Computed values

When an oxygen–zirconium defect pair (Oᵢ–Zr_Si) in α-quartz SiO₂ (charge -2, C1 symmetry, atom: the defect's O, with 1 Si and 1 Zr as neighbours) is calculated with PBEsol at r2SCAN's lattice (remark: further local modes may be missing), the highest single-atom vibrational wavenumber with all other atoms frozen is 787 cm-1.

We ran r2SCAN meta-GGA on Ge on Si's site next to P on Si's site in β-Si3N4 (space group P63/m) (charge +1, C1 symmetry, atom: the defect's P, with 4 N as neighbours) and found that its highest single-atom vibrational wavenumber with all other atoms frozen is 651 cm-1, its second-highest vibrational wavenumber from the single-atom partial Hessian (all other atoms frozen) is 631 cm-1 and its ν̃_E (softest axis, all other atoms fixed) is 607 cm-1.

We ran r2SCAN meta-GGA on a hydrogen–silicon defect pair (Hᵢ–Si_Zr) in monoclinic ZrO₂ (charge +1, C1 symmetry, atom: the defect's H, with 1 O as neighbours) and found that its highest single-atom vibrational wavenumber with all other atoms frozen is 3167 cm-1, its second-highest vibrational wavenumber from the single-atom partial Hessian (all other atoms frozen) is 1057 cm-1 and its ν̃_E (softest axis, all other atoms fixed) is 797 cm-1.

When a hydrogen–zirconium defect pair (Hᵢ–Zr_Al) in sapphire (Al₂O₃) (charge -2, C3 symmetry, atom: the defect's H, with 1 Al and 1 Zr as neighbours) is calculated with r2SCAN meta-GGA, the highest single-atom vibrational wavenumber with all other atoms frozen is 2401 cm-1, the second-highest vibrational wavenumber from the single-atom partial Hessian (all other atoms frozen) is 1106 cm-1 and the ν̃_E (softest axis, all other atoms fixed) is 1105 cm-1.

We ran r2SCAN meta-GGA on a tin–nitrogen defect pair (SnHf–NO) in monoclinic HfO₂ (space group P2₁/c) (charge +4, at a 3-fold site of O, C1 symmetry, atom: the defect's N, with 2 O and 3 Hf as neighbours) and found that its highest single-atom vibrational wavenumber with all other atoms frozen is 870 cm-1, its second-highest vibrational wavenumber from the single-atom partial Hessian (all other atoms frozen) is 718 cm-1 and its ν̃_E (softest axis, all other atoms fixed) is 371 cm-1.

We ran r2SCAN meta-GGA on a carbon–phosphorus defect pair (Cᵢ–P_Si) in 4H-SiC (4H polytype, charge -1, C1 but nearly Cs symmetry, atom: the defect's P, with 4 C as neighbours) and found that its highest single-atom vibrational wavenumber with all other atoms frozen is 664 cm-1, its second-highest vibrational wavenumber from the single-atom partial Hessian (all other atoms frozen) is 501 cm-1 and its ν̃_E (softest axis, all other atoms fixed) is 491 cm-1.

We ran r2SCAN meta-GGA on Sc on Hf's site next to interstitial H in HfZrO4 (space group Pc) (polar orthorhombic phase, Hf and Zr in alternate (001) planes, charge 0, C1 symmetry, atom: the defect's H, with 1 O, 1 Sc and 1 Zr as neighbours) and found that its highest single-atom vibrational wavenumber with all other atoms frozen is 3517 cm-1, its second-highest vibrational wavenumber from the single-atom partial Hessian (all other atoms frozen) is 861 cm-1 and its ν̃_E (softest axis, all other atoms fixed) is 751 cm-1.

When Al on Si's site next to interstitial Co in diamond cubic Si (space group Fd-3m) (charge 0, C3v symmetry, atom: the defect's Al, with 4 Si and 1 Co as neighbours) is calculated with r2SCAN meta-GGA (remark: further local modes may be missing), the highest single-atom vibrational wavenumber with all other atoms frozen is 423 cm-1, the second-highest vibrational wavenumber from the single-atom partial Hessian (all other atoms frozen) is 290 cm-1, the ν̃_E (softest axis, all other atoms fixed) is 290 cm-1 and the Einstein frequency along the stiffest axis (all other atoms fixed, 64-site supercell) is 429 cm-1.